First-principles data

Task: estimate the HSE06-D3(BJ)//r2SCAN+rVV10 with a ωB97M-V cluster correction result for the etch step (*Si)2(*SiCl)SiCl + H2O(g) → (*Si)2(*SiCl)Si(OH) + HCl(g) (H2O replacing Cl) on Si(100)-(2×1), with one Cl on each dimer atom (1.18 nm² cell) (remark: not checked against measurements).
Answer: adsorption energy before reaction (negative if bound) -0.33 eV, reaction energy (from the separated reactants to the separated products) 0.17 eV, reaction energy (from the separated reactants to the adsorbed products, before desorption) 0.21 eV and desorption energy of the gaseous product -0.03 eV

Q: What does RPBE//r2SCAN+rVV10 give for the ligand transfer Cl* + Sn(acac)2 → acac* + SnCl(acac), which hands acac to a top Hf atom (originally bonded to 4 O and 3 Cl) on chlorinated m-HfO₂(1̄11) with 9.2 Cl/nm² (1.31 nm² cell) (remark: not checked against measurements; includes the strain of a crowded layer)?
A: The adsorption energy before reaction (negative if bound) is 0.54 eV.

Task: estimate the HSE06-D3(BJ)//r2SCAN+rVV10 with a ωB97M-V cluster correction result for the etch step (*O)3Si(NH2) + HCl(g) → (*O)3SiCl + NH3(g) (HCl replacing NH2) on α-cristobalite SiO2(101) with 4.9 single silanols per nm² (1.63 nm² cell) (remark: not checked against measurements; a lower adsorbed state, with the proton already passed, may exist).
Answer: adsorption energy before reaction (negative if bound) -0.49 eV

Task: estimate the r2SCAN+rVV10 result for the reaction SiH3CH3(g) → SiH3* + CH3* (dissociative adsorption; SiH3 goes to the Ge atom and CH3 to the Si atom) at neighbouring atoms of two dimers in one row (bare Si and bare Ge) on Si(001)-(2×1):H surface, apart from the reacting sites (2.36 nm² cell) (remark: not checked against measurements).
Answer: adsorption energy before reaction (negative if bound) -0.50 eV and reaction energy (from the separated reactants to the product) -2.32 eV

Task: estimate the rev-vdW-DF2//r2SCAN+rVV10 result for the etch step (*N)2(*NH)Si(CF3) + HCl(g) → (*N)2(*NH)SiCl + CHF3(g) (HCl replacing CF3) on β-Si₃N₄(0001) surface with 6.0 NH₂ groups and 6.0 NH groups per nm² (1.50 nm² cell) (remark: not checked against measurements).
Answer: adsorption energy before reaction (negative if bound) -0.20 eV, reaction energy (from the separated reactants to the separated products) -1.15 eV, reaction energy (from the separated reactants to the adsorbed products, before desorption) -1.48 eV and desorption energy of the gaseous product 0.33 eV

Q: What does r2SCAN+rVV10 give for the reaction SiH3Cl(g) → SiH3* + Cl* (dissociative adsorption) at the two atoms of one dimer (bare Ge and bare Ge) on Ge(001)-(2×1):H surface, apart from the reacting sites (2.56 nm² cell) (remark: not checked against measurements)?
A: The adsorption energy before reaction (negative if bound) is -0.39 eV and the reaction energy (from the separated reactants to the product) is -1.62 eV.